DFT results

gold adatom on rhenium (0001) / r2SCAN+rVV10 / shortest distance to an Re atom at the transition state of the lowest-barrier hop: 2.65 Å / vertical distance above the clean surface's outermost atom at the saddle of the minimum-barrier hop: 2.26 Å / Bader charge in the transition state (TS) of the easiest hop: -0.34 e / magnitude of the adatom's Hirshfeld spin moment at the transition state of the lowest-barrier hop: 0.00 μB